First-principles data

TiTaPt2Al4 in Pmm2
functional: SCAN+rVV10
electronic density of states near the Fermi level (within about 0.4 eV): 0.591 states/eV per atom

Sr2Ir2InSi in #99, Sr-site Hf (9-fold site), 1 in 8
functional: BEEF-vdW
electronic density of states near the Fermi level (within about 0.4 eV): 0.543 states/eV per atom